the cleavage of adsorbed Si<sub>3</sub>H<sub>8</sub> to adsorbed SiH<sub>3</sub>SiHSiH<sub>3</sub> plus adsorbed H on Ru/Si-terminated CsCl-type RuSi(110) precovered to 3.1 PF<sub>3</sub> per nm² (0.97 nm² cell) was studied in harmonic transition-state theory on r2SCAN+rVV10//rev-vdW-DF2 (remark: the same calculation in rev-vdW-DF2 missed its lab check on clean surfaces' barriers; an adsorbate has partly split; it may split as it lands), where its log10 k<sub>fwd</sub> (s⁻¹) at 200 °C equals 6.4, its log10 k<sub>fwd</sub> (s⁻¹) at 300 °C equals 7.5 and its log10 k<sub>fwd</sub> (s⁻¹) at 400 °C equals 8.3.

Within harmonic transition-state theory on RPBE//rev-vdW-DF2, the reaction Ir(EtCp)(chd)* → Ir(cyclo[CH2CHCHCHCHCH])(EtCp)* + H* on Ir(111) precovered with 5.0 O per nm² (1.61 nm² cell, chd: 1,3-cyclohexadiene) (remark: an adsorbed state may be short-lived; may be too fast, as any rise to the separated fragments isn't counted; the reactant is unbound in this method, so this means little) is found to have a log10 k<sub>fwd</sub> (s⁻¹) at 200 °C of 9.2, a log10 k<sub>fwd</sub> (s⁻¹) at 300 °C of 9.8 and a log10 k<sub>fwd</sub> (s⁻¹) at 400 °C of 10.2.

Within harmonic transition-state theory on RPBE//rev-vdW-DF2, the reaction Al(Me-amd)I2* → Al(Me-amd)I* + I* on Al-terminated NiAl(100) (Me-amd: N,N'-dimethylacetamidinate) (remark: a bond is so stretched that an adsorbate may be little more than its pieces; close to its periodic image, so may depend on the cell's size; no saddle was found on the path) is found to have a log10 k<sub>fwd</sub> (s⁻¹) at 200 °C of 11.3, a log10 k<sub>fwd</sub> (s⁻¹) at 300 °C of 11.7 and a log10 k<sub>fwd</sub> (s⁻¹) at 400 °C of 11.9.

Within harmonic transition-state theory on rev-vdW-DF2, the reaction B2* → 2 B* on Co/Si-terminated CoSi(100) (remark: this method missed its lab check on barriers; the surface itself rearranges; the saddle has no imaginary mode on a rigid slab) is found to have a log10 k<sub>fwd</sub> (s⁻¹) at 200 °C of -6.3, a log10 k<sub>fwd</sub> (s⁻¹) at 300 °C of -2.9 and a log10 k<sub>fwd</sub> (s⁻¹) at 400 °C of -0.4.

the reaction Hf(cyclo[CCHCHCHCH])(NH)* → Hf(cyclo[CCHCHCHCH])* + NH* on Hf/N-terminated HfN(100) was studied in harmonic transition-state theory on optB88-vdW//rev-vdW-DF2 (remark: the same calculation in rev-vdW-DF2 missed its lab check on barriers), where its log10 k<sub>fwd</sub> (s⁻¹) at 200 °C equals -12.4, its log10 k<sub>fwd</sub> (s⁻¹) at 300 °C equals -8.1, its log10 k<sub>fwd</sub> (s⁻¹) at 400 °C equals -5.1 and its lg(k<sub>rev</sub>/s⁻¹) at 300 °C, site-normalised, unit coverages equals 9.1.

Within harmonic transition-state theory on r2SCAN+rVV10//rev-vdW-DF2, the reaction Ru(C2H5)Cp(CO)2* → RuCp(CO)2* + C2H5* on Ru(10-15) precovered with 11.8 H per nm² (1.69 nm² cell) (remark: the same calculation in rev-vdW-DF2 missed its lab check on clean surfaces' barriers; may be too fast, as any rise to the separated fragments isn't counted) is found to have a log10 k<sub>fwd</sub> (s⁻¹) at 200 °C of 7.6, a log10 k<sub>fwd</sub> (s⁻¹) at 300 °C of 8.4, a log10 k<sub>fwd</sub> (s⁻¹) at 400 °C of 9.0 and a log10 of the reactive uptake coefficient at 300 °C, excluding site blocking by the layer of 0.0.

the surface step NH<sub>3</sub>* + F* ⟶ NH<sub>2</sub>* + HF* on Mo<sub>5</sub>Si<sub>3</sub>(110) terminated by Si was studied in harmonic transition-state theory on optB88-vdW//rev-vdW-DF2 (remark: the same calculation in rev-vdW-DF2 missed its lab check on barriers; a lower minimum lies just before the saddle), where its log10 of the forward rate constant in s⁻¹ at 200 °C, per site at unit coverages equals 0.6, its log10 of the forward rate constant in s⁻¹ at 300 °C, per site at unit coverages equals 2.5 and its log10 of the forward rate constant in s⁻¹ at 400 °C, per site at unit coverages equals 3.9.

the reaction Al(C2H5)3Cl* + ZrCpCl2* → Zr(C2H5)CpCl2* + Al(C2H5)2Cl* on Al-terminated D023-ZrAl3(110) was studied in harmonic transition-state theory on r2SCAN+rVV10//rev-vdW-DF2 (remark: the same calculation in rev-vdW-DF2 missed its lab check on barriers; further bonds break past the saddle), where its log10 of the forward rate constant in s⁻¹ at 200 °C, per site at unit coverages equals -3.7, its log10 of the forward rate constant in s⁻¹ at 300 °C, per site at unit coverages equals -1.1 and its log10 of the forward rate constant in s⁻¹ at 400 °C, per site at unit coverages equals 0.8.

Within harmonic transition-state theory on r2SCAN+rVV10//rev-vdW-DF2, the reaction AlCpCl* → Al(Cp)* + Cl* on Al-terminated Ni2Al3(10-11) (remark: the same calculation in rev-vdW-DF2 missed its lab check on barriers; the saddle has no imaginary mode on a rigid slab; the saddle is mainly another motion than the bond's breaking) is found to have a log10 k<sub>fwd</sub> (s⁻¹) at 200 °C of 10.9, a log10 k<sub>fwd</sub> (s⁻¹) at 300 °C of 11.5, a log10 k<sub>fwd</sub> (s⁻¹) at 400 °C of 11.8 and a lg(k<sub>rev</sub>/s⁻¹) at 300 °C, site-normalised, unit coverages of 8.6.

Within harmonic transition-state theory on optB88-vdW//rev-vdW-DF2, PCH<sub>3</sub>* → CH<sub>3</sub>* + P* on η2-CuAl(001) (Al/Cu-terminated, axis convention b < c < a) (remark: the same calculation in rev-vdW-DF2 missed its lab check on barriers) is found to have a log10 k<sub>fwd</sub> (s⁻¹) at 200 °C of 1.6, a log10 k<sub>fwd</sub> (s⁻¹) at 300 °C of 3.6, a log10 k<sub>fwd</sub> (s⁻¹) at 400 °C of 5.0 and a lg(k<sub>rev</sub>/s⁻¹) at 300 °C, site-normalised, unit coverages of -3.0.

Within harmonic transition-state theory on RPBE//rev-vdW-DF2, the reaction Al(CH3CH(CH2)CH3)2* + CuCl* → Al(CH3CH(CH2)CH3)2Cl* + Cu* on Al/Cu-terminated θ-CuAl2(101) (remark: the saddle is only one stage's, and another may be higher; DFT didn't follow the whole path) is found to have a log10 of the forward rate constant in s⁻¹ at 200 °C, per site at unit coverages of 10.9, a log10 of the forward rate constant in s⁻¹ at 300 °C, per site at unit coverages of 11.0, a log10 of the forward rate constant in s⁻¹ at 400 °C, per site at unit coverages of 11.1 and a lg(k<sub>rev</sub>/s⁻¹) at 300 °C, site-normalised, unit coverages of 9.7.

Within harmonic transition-state theory on r2SCAN+rVV10//rev-vdW-DF2, the reaction H2* + Cl* → HCl* + H* on Al-terminated γ-TiAl(110) precovered with 11.0 Cl per nm² (1.37 nm² cell) (remark: the same calculation in rev-vdW-DF2 missed its lab check on clean surfaces' barriers; the surface itself rearranges; the layer rearranges into a lower form than its reference; the layer has a lower arrangement that the search missed; the barrier may be too high, as the path starts above the reactants' lowest state; may include a further rebuilding of the surface; the layer is metastable; the slab's lower magnetic state isn't used) is found to have a log10 of the forward rate constant in s⁻¹ at 200 °C, per site at unit coverages of -21.9, a log10 of the forward rate constant in s⁻¹ at 300 °C, per site at unit coverages of -16.4 and a log10 of the forward rate constant in s⁻¹ at 400 °C, per site at unit coverages of -12.5.

Within harmonic transition-state theory on rev-vdW-DF2, HCl* → Cl* + H* on Al/Ru-terminated RuAl(110) (remark: this method missed its lab check on barriers; the saddle is mainly another motion than the bond's breaking) is found to have a log10 k<sub>fwd</sub> (s⁻¹) at 200 °C of 12.9, a log10 k<sub>fwd</sub> (s⁻¹) at 300 °C of 12.9, a log10 k<sub>fwd</sub> (s⁻¹) at 400 °C of 12.9, a lg(k<sub>rev</sub>/s⁻¹) at 300 °C, site-normalised, unit coverages of -0.6 and a log10 of the reaction probability per incident gas molecule at 300 °C of 0.0.

SiBr<sub>3</sub>CH<sub>3</sub>* dissociating to SiBr<sub>3</sub>* + CH<sub>3</sub>* on Si/Ti-terminated C54 TiSi<sub>2</sub>(131) in the a < b < c axis convention was studied in harmonic transition-state theory on RPBE//rev-vdW-DF2 (remark: only an estimate, as no saddle converged; further bonds break past the saddle), where its log10 k<sub>fwd</sub> (s⁻¹) at 200 °C equals 1.0, its log10 k<sub>fwd</sub> (s⁻¹) at 300 °C equals 2.9, its log10 k<sub>fwd</sub> (s⁻¹) at 400 °C equals 4.3, its lg(k<sub>rev</sub>/s⁻¹) at 300 °C, site-normalised, unit coverages equals -4.2 and its log10 of the reaction probability per incident gas molecule at 300 °C equals -13.5.

the NbSi<sub>2</sub>(10-12) surface reaction CHC* → C2* + H* (Si-terminated slab, 11.7 at./nm² of preadsorbed Si) (1.53 nm² cell) was studied in harmonic transition-state theory on r2SCAN+rVV10//rev-vdW-DF2 (remark: the same calculation in rev-vdW-DF2 missed its lab check on clean surfaces' barriers; the surface itself rearranges; the layer has a lower arrangement that the search missed; the barrier may be too high, as the path starts above the reactants' lowest state; a lower path, on which other bonds change too, may exist), where its log10 k<sub>fwd</sub> (s⁻¹) at 200 °C equals -6.1, its log10 k<sub>fwd</sub> (s⁻¹) at 300 °C equals -2.5 and its log10 k<sub>fwd</sub> (s⁻¹) at 400 °C equals 0.0.

the reaction SiH2I2* → SiH2I* + I* on Ni-terminated δ-Ni2Si(100) (axes b < a < c) precovered with 5.7 I per nm² (1.05 nm² cell) was studied in harmonic transition-state theory on optB88-vdW//rev-vdW-DF2 (remark: the same calculation in rev-vdW-DF2 missed its lab check on clean surfaces' barriers; an adsorbed state may be short-lived; a lower path, on which other bonds change too, may exist), where its log10 k<sub>fwd</sub> (s⁻¹) at 200 °C equals 1.5, its log10 k<sub>fwd</sub> (s⁻¹) at 300 °C equals 3.4, its log10 k<sub>fwd</sub> (s⁻¹) at 400 °C equals 4.8 and its lg(k<sub>rev</sub>/s⁻¹) at 300 °C, site-normalised, unit coverages equals 3.8.

Within harmonic transition-state theory on r2SCAN+rVV10//rev-vdW-DF2, the reaction Mo((CH3)3CN)2(N(CH3)2)2* → Mo((CH3)3CN)2(CH3NCH2)(N(CH3)2)* + H* on Mo(110) precovered with 4.6 CO per nm² (1.75 nm² cell) (remark: the same calculation in rev-vdW-DF2 missed its lab check on clean surfaces' barriers; may be too fast, as any rise to the separated fragments isn't counted) is found to have a log10 k<sub>fwd</sub> (s⁻¹) at 200 °C of 9.4, a log10 k<sub>fwd</sub> (s⁻¹) at 300 °C of 10.1 and a log10 k<sub>fwd</sub> (s⁻¹) at 400 °C of 10.6.

the reaction Pt(MeCp)* + O* → Pt(cyclo[C(CH2)CHCHCHCH])* + OH* on Pt(111) was studied in harmonic transition-state theory on r2SCAN+rVV10//rev-vdW-DF2 (remark: the same calculation in rev-vdW-DF2 missed its lab check on barriers; the barrier may be too low, as DFT didn't follow the whole path), where its log10 of the forward rate constant in s⁻¹ at 200 °C, per site at unit coverages equals 2.6, its log10 of the forward rate constant in s⁻¹ at 300 °C, per site at unit coverages equals 4.3 and its log10 of the forward rate constant in s⁻¹ at 400 °C, per site at unit coverages equals 5.5.

Within harmonic transition-state theory on r2SCAN+rVV10//rev-vdW-DF2, WO<sub>2</sub>Cl<sub>2</sub>* dissociation into WO<sub>2</sub>Cl* and Cl* on the Si-terminated (112) surface of tetragonal WSi<sub>2</sub> with 18.5 preadsorbed W atoms per nm² (1.24 nm² cell) (remark: the same calculation in rev-vdW-DF2 missed its lab check on clean surfaces' barriers; the surface itself rearranges; an adsorbed state may be short-lived; it may split as it lands; the layer is metastable; may be too fast, as any rise to the separated fragments isn't counted) is found to have a log10 k<sub>fwd</sub> (s⁻¹) at 200 °C of 8.1, a log10 k<sub>fwd</sub> (s⁻¹) at 300 °C of 8.9 and a log10 k<sub>fwd</sub> (s⁻¹) at 400 °C of 9.5.

the reaction Si2H6* → SiH3SiH2* + H* on Si-terminated tetragonal MoSi2(112) precovered with 5.6 I per nm² (1.24 nm² cell) was studied in harmonic transition-state theory on r2SCAN+rVV10//rev-vdW-DF2 (remark: the same calculation in rev-vdW-DF2 missed its lab check on clean surfaces' barriers; the surface itself rearranges; the barrier may be far too high, as the path may not begin at the reactant's lowest pose; the layer rearranges into a higher form than its reference, and a lower one may exist; the search may have missed a lower arrangement of the layer), where its log10 k<sub>fwd</sub> (s⁻¹) at 200 °C equals 4.1, its log10 k<sub>fwd</sub> (s⁻¹) at 300 °C equals 5.3 and its log10 k<sub>fwd</sub> (s⁻¹) at 400 °C equals 6.1.

the reaction cyclo[CH2CH2CH2CH2CH2CH2CH2CH]* → cyclo[CH2CH2CH2CH2CH2CH2CHCH]* + H* on Rh(100) was studied in harmonic transition-state theory on RPBE//rev-vdW-DF2, where its log10 k<sub>fwd</sub> (s⁻¹) at 200 °C equals 12.2, its log10 k<sub>fwd</sub> (s⁻¹) at 300 °C equals 12.3, its log10 k<sub>fwd</sub> (s⁻¹) at 400 °C equals 12.5 and its lg(k<sub>rev</sub>/s⁻¹) at 300 °C, site-normalised, unit coverages equals 6.7.

Within harmonic transition-state theory on RPBE//rev-vdW-DF2, the elementary step SiF<sub>4</sub>* → SiF<sub>3</sub>* + F* at the Co/Si-terminated (110) surface of CoSi<sub>2</sub> is found to have a log10 k<sub>fwd</sub> (s⁻¹) at 200 °C of -1.2, a log10 k<sub>fwd</sub> (s⁻¹) at 300 °C of 1.0, a log10 k<sub>fwd</sub> (s⁻¹) at 400 °C of 2.6, a lg(k<sub>rev</sub>/s⁻¹) at 300 °C, site-normalised, unit coverages of 0.3 and a log10 of the reaction probability per incident gas molecule at 300 °C of -14.7.

the elementary step SiI<sub>2</sub>CH<sub>3</sub>* → SiICH<sub>3</sub>* + I* on the Si-terminated ZrSi<sub>2</sub>(021) surface, axes c < a < b was studied in harmonic transition-state theory on optB88-vdW//rev-vdW-DF2 (remark: the same calculation in rev-vdW-DF2 missed its lab check on barriers), where its log10 k<sub>fwd</sub> (s⁻¹) at 200 °C equals 9.7, its log10 k<sub>fwd</sub> (s⁻¹) at 300 °C equals 10.3, its log10 k<sub>fwd</sub> (s⁻¹) at 400 °C equals 10.6 and its lg(k<sub>rev</sub>/s⁻¹) at 300 °C, site-normalised, unit coverages equals 3.7.

the Mo<sub>3</sub>Si(110) surface reaction MoO<sub>2</sub>Cl<sub>2</sub>* → MoO<sub>2</sub>Cl* + Cl* (Si-terminated slab, 8.9 at./nm² of preadsorbed Si) (1.35 nm² cell) was studied in harmonic transition-state theory on optB88-vdW//rev-vdW-DF2 (remark: the same calculation in rev-vdW-DF2 missed its lab check on clean surfaces' barriers; an adsorbed state may be short-lived; no saddle, as the path falls straight to the products; may be too fast, as any rise to the separated fragments isn't counted), where its log10 k<sub>fwd</sub> (s⁻¹) at 200 °C equals 10.2, its log10 k<sub>fwd</sub> (s⁻¹) at 300 °C equals 10.6 and its log10 k<sub>fwd</sub> (s⁻¹) at 400 °C equals 10.8.

the reaction Al(N(CH3)2)3* → Al(N(CH3)2)2* + N(CH3)2* on Al/Sc-terminated Al3Sc(111) precovered with 2.0 acac per nm² (2.03 nm² cell, acac: acetylacetonate) was studied in harmonic transition-state theory on optB88-vdW//rev-vdW-DF2 (remark: the same calculation in rev-vdW-DF2 missed its lab check on clean surfaces' barriers; the layer rearranges into a higher form than its reference, and a lower one may exist; may be too fast, as any rise to the separated fragments isn't counted), where its log10 k<sub>fwd</sub> (s⁻¹) at 200 °C equals 4.8, its log10 k<sub>fwd</sub> (s⁻¹) at 300 °C equals 6.3 and its log10 k<sub>fwd</sub> (s⁻¹) at 400 °C equals 7.3.

the elementary step RhCl3* → RhCl2* + Cl* on RhAl(110) (Al/Rh termination, H precoverage 11.9 nm⁻²) (cell cross-section 1.01 nm^2) was studied in harmonic transition-state theory on optB88-vdW//rev-vdW-DF2 (remark: the same calculation in rev-vdW-DF2 missed its lab check on clean surfaces' barriers; it may split as it lands; may be too fast, as any rise to the separated fragments isn't counted), where its log10 k<sub>fwd</sub> (s⁻¹) at 200 °C equals 7.9, its log10 k<sub>fwd</sub> (s⁻¹) at 300 °C equals 8.8 and its log10 k<sub>fwd</sub> (s⁻¹) at 400 °C equals 9.4.

the elementary step *CH<sub>3</sub>CH(CH<sub>3</sub>)NCCH<sub>3</sub> → *CH<sub>3</sub>CH(CH<sub>3</sub>)NCCH<sub>2</sub> + *H on the Ni/Si-terminated (010) facet of NiSi in the cell setting with b < a < c was studied in harmonic transition-state theory on rev-vdW-DF2 (remark: this method missed its lab check on barriers), where its log10 k<sub>fwd</sub> (s⁻¹) at 200 °C equals 4.1, its log10 k<sub>fwd</sub> (s⁻¹) at 300 °C equals 5.6, its log10 k<sub>fwd</sub> (s⁻¹) at 400 °C equals 6.7 and its lg(k<sub>rev</sub>/s⁻¹) at 300 °C, site-normalised, unit coverages equals 5.3.

Within harmonic transition-state theory on RPBE//rev-vdW-DF2, the reaction SiHCl<sub>3</sub>* → SiCl<sub>3</sub>* + H* on Si-terminated TaSi<sub>2</sub>(10-12) precovered with 7.9 CH<sub>3</sub>O per nm² (1.53 nm² cell) (remark: the surface itself rearranges; the layer rearranges into a lower form than its reference; an adsorbed state may be short-lived; the layer has a lower arrangement that the search missed; counts from the reactant's rearranged layer; the search may have missed a lower arrangement of the layer; may include a further rebuilding of the surface; the barrier may be too low, as DFT didn't follow the whole path; may be too fast, as any rise to the separated fragments isn't counted; the reactant is unbound in this method, so this means little) is found to have a log10 k<sub>fwd</sub> (s⁻¹) at 200 °C of 3.2, a log10 k<sub>fwd</sub> (s⁻¹) at 300 °C of 4.9 and a log10 k<sub>fwd</sub> (s⁻¹) at 400 °C of 6.1.

Within harmonic transition-state theory on RPBE//rev-vdW-DF2, the reaction RhCl(CO)2* → RhCl(CO)* + CO* on Si-terminated MnP-type RhSi(011) (axes b < a < c) precovered with 7.6 I per nm² (1.58 nm² cell) (remark: the layer rearranges into a higher form than its reference, and a lower one may exist; may be too fast, as any rise to the separated fragments isn't counted) is found to have a log10 k<sub>fwd</sub> (s⁻¹) at 200 °C of -15.1, a log10 k<sub>fwd</sub> (s⁻¹) at 300 °C of -10.6, a log10 k<sub>fwd</sub> (s⁻¹) at 400 °C of -7.4 and a log10 of the reactive uptake coefficient at 300 °C, excluding site blocking by the layer of -25.7.

NH<sub>2</sub>(ads) → NH(ads) + H(ads) on HfSi(210) (Si termination, b < c < a setting) was studied in harmonic transition-state theory on r2SCAN+rVV10//rev-vdW-DF2 (remark: the same calculation in rev-vdW-DF2 missed its lab check on barriers), where its log10 k<sub>fwd</sub> (s⁻¹) at 200 °C equals 3.6, its log10 k<sub>fwd</sub> (s⁻¹) at 300 °C equals 5.2, its log10 k<sub>fwd</sub> (s⁻¹) at 400 °C equals 6.4 and its lg(k<sub>rev</sub>/s⁻¹) at 300 °C, site-normalised, unit coverages equals -0.6.

the elementary step CH<sub>2</sub>CHCH<sub>2</sub>* → CH<sub>2</sub>CHCH* + H* at the N/Ti-terminated (100) surface of TiN was studied in harmonic transition-state theory on r2SCAN+rVV10//rev-vdW-DF2 (remark: the same calculation in rev-vdW-DF2 missed its lab check on barriers), where its log10 k<sub>fwd</sub> (s⁻¹) at 200 °C equals -6.4, its log10 k<sub>fwd</sub> (s⁻¹) at 300 °C equals -3.1, its log10 k<sub>fwd</sub> (s⁻¹) at 400 °C equals -0.7 and its lg(k<sub>rev</sub>/s⁻¹) at 300 °C, site-normalised, unit coverages equals 8.1.